r²SCAN+rVV10 on rev-vdW-DF2 geometries run on bare Mo(110), ordered monolayer of the thiol C18H38S (R-SH → RS* + ½ H2, R = octadecyl), 4.77 molecules per nm², 1 per cell (remark: this kind of calculation missed its lab check; such changes were mostly too negative) finished: ΔWF upon coating = -2.02 eV
r²SCAN+rVV10 on rev-vdW-DF2 geometries run on unfunctionalized Cu2O(111), ordered monolayer of the thiol C6H5F9S (R-SH → RS* + H*, R = 1H,1H,2H,2H-perfluorohexyl, H* on a surface anion), 3.23 molecules/nm², 1 per cell (remark: this kind of calculation missed its lab check; such changes were mostly too negative; a non-stoichiometric surface may be more stable; includes a rearrangement of the surface) finished: work function change upon coating (vacuum level shift, no band bending) = -0.62 eV
optB88-vdW on rev-vdW-DF2 geometries run on unfunctionalized GaN(10-10), ordered monolayer of the thiol C8H18S (R-SH → RS* + H*, R = octyl, H* on a surface anion), 2.43 molecules/nm², 2 per cell (remark: this kind of calculation missed its lab check; such changes were mostly too negative) finished: work function change upon coating (vacuum level shift, no band bending) = -0.72 eV
BEEF-vdW on rev-vdW-DF2 geometries run on clean monoclinic HfO2(001), ordered monolayer of the phosphonic acid C12H27O3P (R-PO(OH)2 → RPO3H* + H*, R = dodecyl, H* on a surface anion), 2.53 molecules/nm², 2 per cell (remark: this kind of calculation missed its lab check; such changes were mostly too negative; protons moved, so the layer isn't quite the equation's product; includes a rearrangement of the surface) finished: work function change upon coating (vacuum level shift, no band bending) = -1.93 eV
BEEF-vdW on rev-vdW-DF2 geometries run on bare (110)-oriented tungsten surface, ordered monolayer of the sulfonic acid C8H18O3S (R-SO3H → RSO3* + ½ H2, R = octyl), 4.04 molecules/nm², 2 per cell (remark: this kind of calculation missed its lab check; such changes were mostly too negative) finished: ΔWF upon coating = -3.17 eV
optB88-vdW on rev-vdW-DF2 geometries run on OH-terminated α-quartz SiO2(0001) with 9.7 geminal OH groups per nm², ordered monolayer of the aminosilane C16H37NSi (O-H* + R-SiMe2(NMe2) → O-SiMe2R* + HNMe2, R = dodecyl), 1.95 molecules/nm², 2 per cell (remark: this kind of calculation missed its lab check; such changes were mostly too negative) finished: work function change upon coating (vacuum level shift, no band bending) = -0.89 eV
optB88-vdW on rev-vdW-DF2 geometries run on bare α-Al2O3(0001) slab, ordered monolayer of the carboxylic acid C12H24O2 (R-COOH → RCOO* + H*, R = undecyl, H* on a surface anion), 2.56 molecules/nm², 1 per cell (remark: this kind of calculation missed its lab check; such changes were mostly too negative) finished: work function change upon coating (vacuum level shift, no band bending) = -0.44 eV
rev-vdW-DF2 run on bare anatase TiO2(101), ordered monolayer of the thiol C11H24S (R-SH → RS* + H*, R = undecyl, H* on a surface anion), 5.17 molecules per nm², 2 per cell (remark: this kind of calculation missed its lab check; such changes were mostly too negative; protons moved, so the layer isn't quite the equation's product) finished: work function change upon coating (vacuum level shift, no band bending) = -1.40 eV
optB88-vdW on rev-vdW-DF2 geometries run on bare (0001)-oriented cobalt surface, ordered monolayer of the phosphonic acid C8H19O3P (R-PO(OH)2 → RPO3* + H2, R = octyl), 4.76 molecules/nm², 1 per cell (remark: this kind of calculation missed its lab check; such changes were mostly too negative; noisy by about 0.05 eV) finished: ΔWF upon coating = -1.77 eV
optB88-vdW on rev-vdW-DF2 geometries run on bare (100)-oriented copper surface, ordered monolayer of the phosphonic acid C18H39O3P (R-PO(OH)2 → RPO3H* + ½ H2, R = octadecyl), 3.94 molecules/nm², 1 per cell (remark: this kind of calculation missed its lab check; such changes were mostly too negative; noisy by about 0.05 eV) finished: ΔWF upon coating = -1.45 eV
rev-vdW-DF2 run on bare (111)-oriented gold surface, ordered monolayer of the carboxylic acid C13H26O2 (R-COOH → RCOO* + ½ H2, R = dodecyl), 4.58 molecules/nm², 1 per cell (remark: this kind of calculation missed its lab check; such changes were mostly too negative; without the herringbone reconstruction) finished: ΔWF upon coating = -0.89 eV
optB88-vdW on rev-vdW-DF2 geometries run on clean monoclinic ZrO2(-111), ordered monolayer of the phosphonic acid C8H19O3P (R-PO(OH)2 → RPO3H* + H*, R = octyl, H* on a surface anion), 4.51 molecules/nm², 2 per cell (remark: this kind of calculation missed its lab check; such changes were mostly too negative; a proton has passed between the heads, so the equation gives their average form) finished: work function change upon coating (vacuum level shift, no band bending) = -1.17 eV
rev-vdW-DF2 run on bare monoclinic WO3(001), ordered monolayer of the alcohol C12H26O (R-OH → RO* + H*, R = dodecyl, H* on a surface anion), 1.84 molecules per nm², 1 per cell (remark: this kind of calculation missed its lab check; such changes were mostly too negative; protons moved, so the layer isn't quite the equation's product) finished: work function change upon coating (vacuum level shift, no band bending) = -1.10 eV
rev-vdW-DF2 run on bare (111)-oriented silver surface, ordered monolayer of the thiol C6H5F9S (R-SH → RS* + ½ H2, R = 1H,1H,2H,2H-perfluorohexyl), 3.47 molecules/nm², 1 per cell (remark: this kind of calculation missed its lab check; without the metal adatoms that real thiolates bind; such changes were mostly too negative) finished: ΔWF upon coating = 0.96 eV
optB88-vdW on rev-vdW-DF2 geometries run on bare (0001)-oriented ruthenium surface, ordered monolayer of the thiol C11H24S (R-SH → RS* + ½ H2, R = undecyl), 3.97 molecules/nm², 1 per cell (remark: this kind of calculation missed its lab check; such changes were mostly too negative; noisy by about 0.05 eV) finished: ΔWF upon coating = -2.12 eV
optB88-vdW on rev-vdW-DF2 geometries run on unfunctionalized TiN(100), ordered monolayer of the phosphonic acid C10H6F17O3P (R-PO(OH)2 → RPO3H* + ½ H2, R = 1H,1H,2H,2H-perfluorodecyl), 3.74 molecules/nm², 2 per cell (remark: this kind of calculation missed its lab check; such changes were mostly too negative; noisy by about 0.05 eV) finished: ΔWF upon coating = 1.70 eV